HfVF6 [#225] by HSE06 => calculated least direct gap 4.01 eV, calculated band gap with spin-orbit coupling 3.82 eV